## Ba4TeSI2 in Imma
MACE-MPA-0 (machine-learned potential) results
average volume per atom: 41 Å³ per atom

## VCoSr2O6 in Fm-3m, No. 225
r2SCAN meta-GGA results
calculated band gap: 0.8 eV

## carbon ditelluride (CTe2) in P42/mnm, No. 136
HSE06+D3 results
remark: doubtful: two programs disagree under rVV10
calculated smallest direct gap: 2.363 eV

## Ga3AlO6 in R3, No. 146, under biaxial strain of +3% in the (0001) plane, other dimensions fixed
DFT-LDA results
electron effective mass: 0.24 m₀